Computed values

When the aqueous equilibrium [Ir(H2O)6]³⁺ + C2H7NO ⇌ [Ir(C2H7NO)(H2O)4]³⁺ + 2 H2O (ligand, in any protonation state: ethanolamine) is calculated with DLPNO-CCSD(T)/CBS//B3LYP-D4 plus ωB97M-V/SMD solvation with no outer waters (remark: the same calculation in ωB97M-V/SMD missed its lab check; the method's mean absolute error on like measurements is 9.5 log units), the lg K for complex formation at 25 °C is 20.7.